At the r2SCAN+rVV10 level, Cd(H2PO2)2 in C2/c shows a ratio of bulk to shear moduli (K/G) of 2.77, a v$_l$ of 3.44 km s⁻¹, a v$_t$ of 1.70 km s⁻¹, an average sound velocity of 1.91 km s⁻¹, a Debye temperature θ$_D$ of 250 K and a glass limit of κ$_{lat}$ of 0.74 W m-1 K-1.